1. trisilylamine adsorbed on β-Si3N4(0001) with 6.0 OH and 6.0 NH per nm², not dissociated, surface concentration 0.67E14 cm-2: r2SCAN+rVV10 (remark: the surface is metastable, as it has a lower form) smallest interatomic distance between non-bonded adsorbate Si and surface O atoms 3.19 Å, maximum adsorption-induced Si–N bond length change 0.020 Å